Calculated properties

[DFT (PBEsol)] NbMoN2 (P-6m2): E_form = -0.83 eV atom⁻¹
[DFT (LDA)] C1 O1 Zr2 (Fd-3m): E_form = -2.05 eV atom⁻¹
[MACE-MPA-0 (machine-learned potential)] Lu1 O4 Ta1 (C2): E_form = -3.41 eV atom⁻¹
[SevenNet-0 (machine-learned potential)] Ta1 W3 (Cmmm): E_form = -0.11 eV atom⁻¹
[PET-OMat-S (machine-learned potential)] B5N3As2 (Imm2): E_form = -0.21 eV atom⁻¹
[DFT (PBE)] Ba1 O6 Pb1 Sn2 (Amm2): E_form = -1.71 eV atom⁻¹
[MACE-MPA-0 (machine-learned potential)] SrTl2 (P63/mmc): E_form = -0.34 eV atom⁻¹
[SevenNet-l3i5 (machine-learned potential)] C1 Cr1 Hf4 N4 (R3m): E_form = -1.32 eV atom⁻¹